Simulation summary

Compound & System & Theory & Remark & Core-level Si 2p3/2 binding-energy shift (relative to Si bonded to 2 N and 2 C in gaseous SiMe2(NMe2)2) [eV] \\
\hline
hydroxylated α-cristobalite SiO$_2$(101) (single silanols, 4.9 OH/nm²) & Si atom (in C4H11NSi; bonded to N and 2 C, and to O of the surface) of the adsorbed product of the step O-SiMe2(NMe2)* + H → O-SiMe(NMe2)(CH2)* + H2 (earlier: SiMe2(NMe2)2 binds at O-H and loses NMe2 as HNMe2), adsorption density 0.61 nm⁻² & PBEsol ΔSCF on r2SCAN+rVV10 geometries & not checked against measurements; the product may have lower forms & 1.12 \\